Calculated properties

1. In2CoNiSb2(11-20) surface [R3m], slab thickness = 4.3 Å: HSE06 N(E) within ~0.2 eV of E_F 0.337 states/eV per atom
2. TiTaMo3(1 1 0) surface [Fmm2], slab thickness = 10.4 Å: PBEsol (remark: doubtful: the average over energy may be far from the value at the Fermi level itself, and can even change the other way) N(E) within ~0.2 eV of E_F 0.994 states/eV per atom
3. Ti5Zn2Al [I4/mmm], (100) surface, 9.9 Å film: HSE06 N(E) within ~0.2 eV of E_F 0.694 states/eV per atom
4. La2AuGe(1 1 0) surface [Fm-3m], slab thickness = 10.5 Å: optPBE-vdW N(E) within ~0.2 eV of E_F 0.964 states/eV per atom
5. Co2Cu5 [Immm], (100) surface, 4.9 Å film: r2SCAN+rVV10 (remark: doubtful: the run may have ended in a false, metastable or unconverged electronic or spin state) N(E) within ~0.2 eV of E_F 0.459 states/eV per atom, spin polarisation near the Fermi level -30.98 %, maximum spin magnetic moment on a single atom 2.081 μB
6. Ag4Cu [Cmcm], (001) surface, 6.0 Å film: LDA (remark: doubtful: the k-mesh, or the interpolation on it, may be too coarse) N(E) within ~0.2 eV of E_F 0.343 states/eV per atom
7. Mg4GaSn [P4/mmm], (101) surface, 7.6 Å film: r2SCAN+D3(BJ)-ATM N(E) within ~0.2 eV of E_F 0.527 states/eV per atom
8. HfCu2In [Fm-3m], (110) surface, 6.7 Å film: PBEsol N(E) within ~0.2 eV of E_F 0.675 states/eV per atom
9. SrMgGa4, (10-10) surface slab, roughly 12 angstroms thick, using the ordered phase's crystallographic axes, outermost gallium atoms replaced by aluminum: PBEsol (remark: doubtful) N(E) within ~0.2 eV of E_F 0.444 states/eV per atom
10. Y2PtIn(1 1 0) surface [P4/mmm], slab thickness = 7.5 Å: PBEsol (remark: doubtful) N(E) within ~0.2 eV of E_F 0.948 states/eV per atom
11. AgIn2Sn2(1 1 0) surface [I4mm], slab thickness = 11.5 Å: HSE06 N(E) within ~0.2 eV of E_F 0.382 states/eV per atom
12. TiV6Mo5 [Cmmm], (010) surface, 12.9 Å film: HSEsol N(E) within ~0.2 eV of E_F 0.826 states/eV per atom
13. YNiCuSi2 [I-4m2]: r2SCAN+rVV10 N(E) within ~0.2 eV of E_F 0.365 states/eV per atom
14. Eu2O2S [P-3m1], (10-11) surface, 11.9 Å film: PBEsol N(E) within ~0.2 eV of E_F 1.655 states/eV per atom, spin polarisation near the Fermi level 99.99 %, maximum spin magnetic moment on a single atom 6.153 μB
15. Ir2CoZn [P4mm]: LDA N(E) within ~0.2 eV of E_F 0.977 states/eV per atom, mean Fermi velocity ⟨v_F⟩ 3.180 10⁵ m/s, spin polarisation near the Fermi level 5.49 %, maximum spin magnetic moment on a single atom 0.672 μB
16. CaPtGa2, (010) surface slab, thickness ≈ 10 Å, Eu substituted for the outermost Ca: HISS N(E) within ~0.2 eV of E_F 0.380 states/eV per atom, spin polarisation near the Fermi level -7.23 %, maximum spin magnetic moment on a single atom 6.994 μB
17. Ti2Te [I4/mmm]: r2SCAN N(E) within ~0.2 eV of E_F 0.681 states/eV per atom, mean Fermi velocity ⟨v_F⟩ 4.105 10⁵ m/s
18. IrIn2(1 0 0) surface [I4/mcm], slab thickness = 12.8 Å: PBEsol N(E) within ~0.2 eV of E_F 0.547 states/eV per atom
19. SrNi4In2(1 0 1) surface [I4/mcm], slab thickness = 5.5 Å: r2SCAN+rVV10 N(E) within ~0.2 eV of E_F 0.815 states/eV per atom
20. Zr2InN(11-20) surface [R-3m], slab thickness = 9.8 Å: HSE06 N(E) within ~0.2 eV of E_F 0.334 states/eV per atom
21. Ca6ZnGa(1 0 0) surface [I4/mmm], slab thickness = 5.2 Å: LDA N(E) within ~0.2 eV of E_F 0.930 states/eV per atom
22. CaYO4(0 1 0) surface [Cm], slab thickness = 5.6 Å: LDA N(E) within ~0.2 eV of E_F 0.867 states/eV per atom
23. Au3Ag4, (001) surface slab, thickness ≈ 12 Å, Cd substituted for the outermost Ag: HSE06 N(E) within ~0.2 eV of E_F 0.265 states/eV per atom
24. Zr2TiVC4 [R3m]: vdW-DF2 N(E) within ~0.2 eV of E_F 0.331 states/eV per atom
25. Y4ZnGa3 [Imm2]: BEEF-vdW N(E) within ~0.2 eV of E_F 0.948 states/eV per atom
26. GdRu2B2(0 1 0) surface [Fddd], slab thickness = 4.4 Å: r2SCAN N(E) within ~0.2 eV of E_F 0.663 states/eV per atom, spin polarisation near the Fermi level -0.74 %, maximum spin magnetic moment on a single atom 6.829 μB
27. Ru2RhCo3 [P3m1], (11-20) surface, 5.2 Å film: r2SCAN N(E) within ~0.2 eV of E_F 1.109 states/eV per atom, spin polarisation near the Fermi level -21.15 %, maximum spin magnetic moment on a single atom 2.149 μB
28. WIr2Al, (110) surface slab, ca. 10 Å thick: r2SCAN N(E) within ~0.2 eV of E_F 0.599 states/eV per atom
29. PuCl3 [P63/m], (0001) surface, 4.2 Å film: r2SCAN (remark: doubtful) N(E) within ~0.2 eV of E_F 1.207 states/eV per atom, spin polarisation near the Fermi level 100 %
30. Ti2VSi2Ge [Cmmm]: optPBE-vdW N(E) within ~0.2 eV of E_F 0.634 states/eV per atom
31. PtPdSi2(0 1 0) surface [Pmc21], slab thickness = 12.0 Å: r2SCAN N(E) within ~0.2 eV of E_F 0.464 states/eV per atom
32. IrCuZnGa(1 0 0) surface [I-4m2], slab thickness = 7.6 Å: r2SCAN N(E) within ~0.2 eV of E_F 0.375 states/eV per atom